Computed values

Q: What does transition-state theory on HSE06-D3(BJ)//r²SCAN+rVV10 give for the etch step (*O)2SiF2 + HCOOH(g) → (*O)SiF2(OCHO) + *OH (HCOOH breaking the Si-O back bond; once the site has reacted with 1 HF) on SiO2 (amorphous, OH surface density 4.1/nm²) (Si site with initial bond lengths Si-F 1.57, 1.58 Å and Si-O 1.60, 1.61 Å, breaking the 1.61 Å bond, 1.45 nm² cell) (remark: r2SCAN+rVV10 missed its lab check on barriers; one patch of a glass that a learned potential made; one site of one small amorphous model; the surface is metastable, as it has a lower form)?
A: The log10 of the rate of passage through the TS in s⁻¹ per free site from the gas-phase reactant at 1 Torr and 25 °C is -4.2, the log10 of the rate of passage through the TS in s⁻¹ per free site from the gas-phase reactant at 1 Torr and 250 °C is -2.0, the log10 of the rate of passage through the TS in s⁻¹ per free site from the gas-phase reactant at 1 Torr and 600 °C is -0.7, the log10(k/s⁻¹) for barrier crossing from the adsorbed state at 25 °C is -3.3, the log10(k/s⁻¹) for barrier crossing from the adsorbed state at 250 °C is 3.3 and the log10(k/s⁻¹) for barrier crossing from the adsorbed state at 600 °C is 6.8.